r²SCAN gives a complex of Ca incorporated on the Hf sublattice and Zr incorporated on the Hf sublattice in monoclinic HfO2 a binding energy Eb (positive = bound) for Ca_Hf (q = -2) + Zr_Hf (q = 0) -> (Ca_Hf–Zr_Hf) (q = -2) of 0.05 eV.

HSE06 gives a complex of Ge incorporated on the Al sublattice and Mg incorporated on the Al sublattice in alpha-Al2O3 a binding energy Eb (positive = bound) for Fermi level at the valence band maximum of -0.18 eV, a binding energy Eb (positive = bound) for Fermi level in the middle of the gap of 0.60 eV and a binding energy Eb (positive = bound) for neutral defects of 5.85 eV.

PBE0 predicts that a complex of F incorporated on the O sublattice and a vacancy on the O sublattice in quartz-type GeO2 has a binding energy Eb (positive = bound) for F_O (q = +1) + V_O (q = 0) -> (F_O–V_O) (q = +1) of 0.36 eV and a binding energy Eb (positive = bound) for F_O (q = -1) + V_O (q = 0) -> (F_O–V_O) (q = -1) of 0.59 eV.

HSE06 predicts that a complex of Ca incorporated on the Al sublattice and Sc incorporated on the Al sublattice in w-AlN has a binding energy Eb (positive = bound) for Fermi level at the valence band maximum of -0.02 eV, a binding energy Eb (positive = bound) for Fermi level in the middle of the gap of 0.00 eV, a binding energy Eb (positive = bound) for Fermi level at the conduction band minimum of 0.00 eV and a binding energy Eb (positive = bound) for neutral defects of -0.02 eV.

HSE06 predicts that a complex of Be incorporated on the B sublattice and H at an interstitial site in h-BN (P63/mmc) has a binding energy Eb (positive = bound) for Be_B (q = -1) + H_i (q = +1) -> (Be_B–H_i) (q = 0) of 1.85 eV and a binding energy Eb (positive = bound) for Be_B (q = -1) + H_i (q = -1) -> (Be_B–H_i) (q = -2) of -0.51 eV.

HSE06 gives a complex of Zn incorporated on the In sublattice and Zn incorporated on the In sublattice in bixbyite In2O3 (remark: the host may rearrange around Zn_In–Zn_In(+2); the host may rearrange around Zn_In(+1)) a binding energy Eb (positive = bound) for Fermi level at the host's own trapped hole's level of 1.02 eV.

HSE06 gives a complex of F at an interstitial site and O at an interstitial site in zinc-blende Si0.5Ge0.5 (ordered alloy phase) (remark: F_i can rearrange into a lower defect) a binding energy Eb (positive = bound) for F_i (q = -1) + O_i (q = 0) -> (F_i–O_i) (q = -1) of 0.60 eV.

HSE06 predicts that a complex of Zn incorporated on the Ga sublattice and F at an interstitial site in hexagonal GaN (remark: Zn_Ga–F_i(+1) can rearrange into a lower defect; Zn_Ga–F_i can rearrange into a lower defect; F_i can rearrange into a lower defect) has a binding energy Eb (positive = bound) for Fermi level at the valence band maximum of 0.62 eV.

PBE0 gives a complex of Cl incorporated on the O sublattice and Mg incorporated on the Zr sublattice in monoclinic ZrO2 (P21/c) a binding energy Eb (positive = bound) for Cl_O (q = +1) + Mg_Zr (q = -2) -> (Cl_O–Mg_Zr) (q = -1) of 1.66 eV and a binding energy Eb (positive = bound) for Cl_O (q = 0) + Mg_Zr (q = -2) -> (Cl_O–Mg_Zr) (q = -2) of 1.33 eV.

r²SCAN gives Cl on S's site next to Mo on W's site in 2H-WS2 (P63/mmc) a binding energy Eb (positive = bound) for Cl_S (q = +1) + Mo_W (q = 0) -> (Cl_S–Mo_W) (q = +1) of 0.07 eV and a binding energy Eb (positive = bound) for Cl_S (q = 0) + Mo_W (q = 0) -> (Cl_S–Mo_W) (q = 0) of 0.29 eV.

HSE06 gives a complex of Mg incorporated on the Si sublattice and Mg incorporated on the Si sublattice in beta-Si3N4 (P63/m) (remark: Mg_Si–Mg_Si(-4) may not be converged) a binding energy Eb (positive = bound) for Fermi level at the conduction band minimum of -2.40 eV.

r²SCAN gives a complex of N incorporated on the S sublattice and Ta incorporated on the Mo sublattice in molybdenite (MoS2) (P63/mmc) a binding energy Eb (positive = bound) for N_S (q = 0) + Ta_Mo (q = -1) -> (N_S–Ta_Mo) (q = -1) of 0.04 eV and a binding energy Eb (positive = bound) for N_S (q = -1) + Ta_Mo (q = -1) -> (N_S–Ta_Mo) (q = -2) of -0.43 eV.

r²SCAN predicts that a complex of F incorporated on the O sublattice and a vacancy on the O sublattice in rutile SnO2 (P42/mnm) has a binding energy Eb (positive = bound) for F_O (q = +1) + V_O (q = +2) -> (F_O–V_O) (q = +3) of -0.54 eV and a binding energy Eb (positive = bound) for F_O (q = +1) + V_O (q = 0) -> (F_O–V_O) (q = +1) of 0.31 eV.

PBE0 gives a complex of Al incorporated on the Ga sublattice and S incorporated on the O sublattice in monoclinic Ga2O3 a binding energy Eb (positive = bound) for Al_Ga (q = 0) + S_O (q = +2) -> (Al_Ga–S_O) (q = +2) of -0.11 eV and a binding energy Eb (positive = bound) for Al_Ga (q = 0) + S_O (q = 0) -> (Al_Ga–S_O) (q = 0) of -0.18 eV.

r²SCAN predicts that a complex of Ag incorporated on the Cd sublattice and a vacancy on the Cd sublattice in zinc-blende CdTe (F-43m) (remark: Ag_Cd–v_Cd(-3) is lower with its parts further apart; Ag_Cd–v_Cd can rearrange into a lower defect) has a binding energy Eb (positive = bound) for Ag_Cd (q = -1) + V_Cd (q = -2) -> (Ag_Cd–V_Cd) (q = -3) of -0.61 eV.

r²SCAN gives Li on Zn's site next to W on In's site in InGaZnO4 (P2/m) (an ordered alloy) (remark: W_In(+3) may not be converged) a binding energy Eb (positive = bound) for Li_Zn (q = -1) + W_In (q = +3) -> (Li_Zn–W_In) (q = +2) of 1.03 eV.

r²SCAN gives a complex of substitutional Ge and a C self-interstitial in cubic diamond (C) (remark: Ge_C–C_i(-2) may not be converged) a binding energy Eb (positive = bound) for Ge_C (q = 0) + C_i (q = -2) -> (Ge_C–C_i) (q = -2) of 2.56 eV.

r²SCAN gives Zr on Si's site next to interstitial O in alpha-quartz SiO2 (P3221) a binding energy Eb (positive = bound) for Zr_Si (q = 0) + O_i (q = +1) -> (Zr_Si–O_i) (q = +1) of 0.86 eV, a binding energy Eb (positive = bound) for Zr_Si (q = 0) + O_i (q = 0) -> (Zr_Si–O_i) (q = 0) of 0.45 eV, a binding energy Eb (positive = bound) for Zr_Si (q = 0) + O_i (q = -1) -> (Zr_Si–O_i) (q = -1) of 0.88 eV and a binding energy Eb (positive = bound) for Zr_Si (q = 0) + O_i (q = -2) -> (Zr_Si–O_i) (q = -2) of 1.21 eV.

HSE06 gives a complex of P incorporated on the Si sublattice and a vacancy on the Si sublattice in 4H-SiC (remark: P_Si–v_Si(+1) can rearrange into a lower defect; P_Si–v_Si can rearrange into a lower defect; v_Si can rearrange into a lower defect) a binding energy Eb (positive = bound) for P_Si (q = +1) + V_Si (q = 0) -> (P_Si–V_Si) (q = +1) of 0.11 eV.

HSE06 gives a complex of S incorporated on the P sublattice and a vacancy on the P sublattice in cubic GaP (remark: the host may rearrange around S_P–v_P(0); S_P–v_P can rearrange into a lower defect; v_P can rearrange into a lower defect) a binding energy Eb (positive = bound) for S_P (q = +1) + V_P (q = -1) -> (S_P–V_P) (q = 0) of 0.60 eV.

HSE06 predicts that a complex of Ga incorporated on the Hf sublattice and Ga incorporated on the Hf sublattice in ordered Hf0.5Zr0.5O2 (Pc) (ordered alloy phase) (remark: the host may rearrange around Ga_Hf–Ga_Hf(+1); a lower state of Ga_Hf–Ga_Hf(+1) may be missing; the host may rearrange around Ga_Hf(+1)) has a binding energy Eb (positive = bound) for Ga_Hf (q = 0) + Ga_Hf (q = +1) -> (Ga_Hf–Ga_Hf) (q = +1) of 1.70 eV.

HSE06 gives Hf on La's site next to interstitial H in hexagonal La2O3 (P-3m1) (remark: a level of Hf_La–H_i(-1) may be missing; a level of Hf_La(0) may be missing) a binding energy Eb (positive = bound) for Hf_La (q = 0) + H_i (q = -1) -> (Hf_La–H_i) (q = -1) of 0.23 eV.

r²SCAN gives Si on Ge's site next to interstitial F in diamond-cubic Ge (Fd-3m) a binding energy Eb (positive = bound) for Si_Ge (q = 0) + F_i (q = +1) -> (Si_Ge–F_i) (q = +1) of 0.38 eV and a binding energy Eb (positive = bound) for Si_Ge (q = 0) + F_i (q = -1) -> (Si_Ge–F_i) (q = -1) of 0.32 eV.

HSE06 gives a complex of Si incorporated on the Al sublattice and a vacancy on the La sublattice in rhombohedral perovskite AlLaO3 (remark: the host may rearrange around Si_Al–v_La(0)) a binding energy Eb (positive = bound) for Si_Al (q = +1) + V_La (q = -1) -> (Si_Al–V_La) (q = 0) of 0.21 eV.